Computed values

When HfZrMo4O16 (C2) is calculated with evGW0@r²SCAN, the calculated Eg is 4.86 eV.
We ran RS-DDH on CsScTe2 (P6_3/mmc) (lattice fixed to that of RbScTe2) and found that its calculated Eg is 1.48 eV.
When BaAl2ZrO6 (P4/mmm) (under an applied pressure of 20 GPa) is calculated with LAK, the calculated Eg is 2.27 eV.
When MgCd2F6 (P-31m) (lattice fixed to that of MgZn2F6) is calculated with DFT (LDA), the calculated Eg is 3.90 eV.